First-principles data

diamond cubic Si [Fd-3m], interstitial Zn, charge +1, spin 1/2, about Td symmetry, nucleus: Si with 4 Si at 2.36 to 2.42 Å and 1 Zn at 2.47 Å, 2.47 Å from the atom with the most spin, mean of 4 alike by HSE06 (remark: probably depends on the cell's size) -> atomic spin population (Voronoi partitioning) 0.024 electrons, site-projected net spin of s character (PAW sphere) 0.006 electrons, N$_p$↑ − N$_p$↓ in the atom's PAW sphere -0.003 electrons, d-orbital spin population in the atom's PAW sphere 0.007 electrons